Simulation summary

| Crystal | Space group | Case | Functional | Remark | ⁴⁷Ti isotropic hyperfine coupling constant [MHz] | A_dip(⁴⁷Ti) (A∥ = A_iso + 2A_dip) [MHz] | e²qQ/h of ⁴⁷Ti [MHz] | Quadrupolar asymmetry parameter ηQ | net unpaired spin inside the atomic Voronoi polyhedron [electrons] | Integrated p spin density inside the atomic PAW sphere [electrons] |
|---|---|---|---|---|---|---|---|---|---|---|
| anatase TiO2 | I41/amd | Bi on Ti's site, charge 0, spin 1/2, about D2d symmetry, nucleus: Ti with 6 O at 1.89 to 2.04 Å, 3.85 Å from the atom with the most spin, mean of 4 alike | DFT-HSE06 | this charge is never the stable one | 0.36 | 0.43 | -22.6 | 0.47 | 0.018 | 0.001 |